YRh2Si (#63) was studied in r²SCAN, where its yttrium 4d occupation number per atom equals 1.9, its yttrium 4d band centre (filled states only, Fermi level at zero) equals -2.61 eV, its rhodium 4d occupation number per atom equals 8.4, its rhodium 4d band centre (filled states only, Fermi level at zero) equals -2.86 eV, its silicon 3p occupation number per atom equals 2.7 and its silicon 3p band centre (filled states only, Fermi level at zero) equals -3.90 eV.
Within r²SCAN, SrPdCd2 (Cmcm) is found to have a palladium 4d occupation number per atom of 9.7, a palladium 4d band centre (filled states only, Fermi level at zero) of -2.84 eV, a cadmium 4d occupation number per atom of 10 and a cadmium 4d band centre (filled states only, Fermi level at zero) of -9.02 eV.
Ni6Ge2P (P-62m) was studied in r²SCAN, where its nickel 3d occupation number per atom equals 8.9, its nickel 3d band centre (filled states only, Fermi level at zero) equals -2.57 eV, its germanium 4s occupation number per atom equals 1.5, its germanium 4s band centre (filled states only, Fermi level at zero) equals -10.23 eV, its germanium 4p occupation number per atom equals 3.2 and its germanium 4p band centre (filled states only, Fermi level at zero) equals -4.80 eV.
Mn3FeAsP3 (#6) was studied in r²SCAN, where its arsenic 4p occupation number per atom equals 3.6, its arsenic 4p band centre (filled states only, Fermi level at zero) equals -4.60 eV, its phosphorus 3p occupation number per atom equals 3.7 and its phosphorus 3p band centre (filled states only, Fermi level at zero) equals -4.71 eV.
Within r²SCAN+rVV10, Li2Ba4Cd3P6 (#63) is found to have a barium 5p occupation number per atom of 6.0, a centroid of the occupied Ba 5p PDOS (E_VBM = 0) of -13.23 eV, a cadmium 4d occupation number per atom of 10, a centroid of the occupied Cd 4d PDOS (E_VBM = 0) of -8.84 eV, a phosphorus 3p occupation number per atom of 4.7 and a centroid of the occupied P 3p PDOS (E_VBM = 0) of -2.11 eV.
C18H14N2O4 (#2) was studied in r²SCAN+rVV10, where its nitrogen 2p occupation number per atom equals 3.6 and its centroid of the occupied N 2p PDOS (E_VBM = 0) equals -3.81 eV.
K2MnCl4F2 (#12) was studied in r²SCAN+U, where its potassium 3p occupation number per atom equals 6.0, its centroid of the occupied K 3p PDOS (E_VBM = 0) equals -11.33 eV, its manganese 3d occupation number per atom equals 4.9, its centroid of the occupied Mn 3d PDOS (E_VBM = 0) equals -4.02 eV, its chlorine 3p occupation number per atom equals 5.5 and its centroid of the occupied Cl 3p PDOS (E_VBM = 0) equals -1.55 eV.
Within r²SCAN, La2ScSbO7 (#74) is found to have a lanthanum 5d occupation number per atom of 1.1, a centroid of the occupied La 5d PDOS (E_VBM = 0) of -2.55 eV, a lanthanum 4f occupation number per atom of 0.2, a centroid of the occupied La 4f PDOS (E_VBM = 0) of -1.63 eV, a scandium 3d occupation number per atom of 1.1 and a centroid of the occupied Sc 3d PDOS (E_VBM = 0) of -2.15 eV.
Within r²SCAN, BaAc2H8 (#71) is found to have a hydrogen 1s occupation number per atom of 1.2 and a centroid of the occupied H 1s PDOS (E_VBM = 0) of -2.07 eV.
Within r²SCAN, La3Fe13B2 (P6/mmm) is found to have a boron 2p occupation number per atom of 2.8 and a boron 2p band centre (filled states only, Fermi level at zero) of -3.65 eV.
Within r²SCAN, Ti13Nb3 (#38) is found to have a titanium 3d occupation number per atom of 2.9, a titanium 3d band centre (filled states only, Fermi level at zero) of -1.10 eV, a niobium 4d occupation number per atom of 4.5 and a niobium 4d band centre (filled states only, Fermi level at zero) of -1.59 eV.
Within r²SCAN, LaAu3Zn9 (C2/m) is found to have a zinc 3d occupation number per atom of 10 and a zinc 3d band centre (filled states only, Fermi level at zero) of -7.54 eV.
Na2Co2B12O21 (C2/c) was studied in r²SCAN+U, where its cobalt 3d occupation number per atom equals 7.2, its centroid of the occupied Co 3d PDOS (E_VBM = 0) equals -2.40 eV, its boron 2p occupation number per atom equals 1.1, its centroid of the occupied B 2p PDOS (E_VBM = 0) equals -6.11 eV, its oxygen 2p occupation number per atom equals 4.9 and its centroid of the occupied O 2p PDOS (E_VBM = 0) equals -4.23 eV.
Rb3Mg2CdF9 (#164) was studied in r²SCAN, where its rubidium 4p occupation number per atom equals 6.0, its centroid of the occupied Rb 4p PDOS (E_VBM = 0) equals -6.74 eV, its cadmium 4d occupation number per atom equals 9.9, its centroid of the occupied Cd 4d PDOS (E_VBM = 0) equals -4.54 eV, its fluorine 2p occupation number per atom equals 5.8 and its centroid of the occupied F 2p PDOS (E_VBM = 0) equals -1.16 eV.
Within r²SCAN, Ag5Zn3 (#65) is found to have a silver 4d occupation number per atom of 9.9, a silver 4d band centre (filled states only, Fermi level at zero) of -5.22 eV, a zinc 3d occupation number per atom of 10 and a zinc 3d band centre (filled states only, Fermi level at zero) of -7.79 eV.
Ni5Cu2SiB2 (#127) was studied in r²SCAN, where its nickel 3d occupation number per atom equals 8.9, its nickel 3d band centre (filled states only, Fermi level at zero) equals -2.57 eV, its copper 3d occupation number per atom equals 9.7, its copper 3d band centre (filled states only, Fermi level at zero) equals -2.90 eV, its silicon 3p occupation number per atom equals 3.1 and its silicon 3p band centre (filled states only, Fermi level at zero) equals -4.99 eV.
Within r²SCAN+rVV10, C21H15FO2 (#4) is found to have a carbon 2p occupation number per atom of 2.8, a centroid of the occupied C 2p PDOS (E_VBM = 0) of -4.48 eV, a hydrogen 1s occupation number per atom of 0.7, a centroid of the occupied H 1s PDOS (E_VBM = 0) of -5.33 eV, an oxygen 2p occupation number per atom of 4.4 and a centroid of the occupied O 2p PDOS (E_VBM = 0) of -3.97 eV.
Within r²SCAN+U, Rb2Ni3InF12 (#166) is found to have an indium 5p occupation number per atom of 0.5, an indium 5p band centre (filled states only, Fermi level at zero) of -4.14 eV, a fluorine 2p occupation number per atom of 5.7 and a fluorine 2p band centre (filled states only, Fermi level at zero) of -3.22 eV.
Within r²SCAN+rVV10, C4H4ClN3 (P21/c) is found to have a carbon 2p occupation number per atom of 2.5, a centroid of the occupied C 2p PDOS (E_VBM = 0) of -5.49 eV, a hydrogen 1s occupation number per atom of 0.6, a centroid of the occupied H 1s PDOS (E_VBM = 0) of -6.72 eV, a nitrogen 2p occupation number per atom of 3.9 and a centroid of the occupied N 2p PDOS (E_VBM = 0) of -4.36 eV.
Within r²SCAN, TaMnNi (#74) is found to have a tantalum 5d occupation number per atom of 4.1, a tantalum 5d band centre (filled states only, Fermi level at zero) of -2.37 eV, a manganese 3d occupation number per atom of 5.7, a manganese 3d band centre (filled states only, Fermi level at zero) of -2.91 eV, a nickel 3d occupation number per atom of 8.7 and a nickel 3d band centre (filled states only, Fermi level at zero) of -2.54 eV.
Within r²SCAN, Ni3CuGa2 (#164) is found to have a gallium 4p occupation number per atom of 2.6 and a gallium 4p band centre (filled states only, Fermi level at zero) of -4.43 eV.
Ca3Pt8Cu (#160) was studied in r²SCAN, where its platinum 5d occupation number per atom equals 9.1, its platinum 5d band centre (filled states only, Fermi level at zero) equals -3.33 eV, its copper 3d occupation number per atom equals 9.9 and its copper 3d band centre (filled states only, Fermi level at zero) equals -2.05 eV.
C12H17ClO3 (#2) was studied in r²SCAN+rVV10, where its carbon 2p occupation number per atom equals 2.8, its centroid of the occupied C 2p PDOS (E_VBM = 0) equals -4.72 eV, its hydrogen 1s occupation number per atom equals 0.7, its centroid of the occupied H 1s PDOS (E_VBM = 0) equals -5.00 eV, its oxygen 2p occupation number per atom equals 4.7 and its centroid of the occupied O 2p PDOS (E_VBM = 0) equals -3.47 eV.
Within r²SCAN, HoIrGe2 (Immm) is found to have a germanium 4p occupation number per atom of 2.8 and a germanium 4p band centre (filled states only, Fermi level at zero) of -3.57 eV.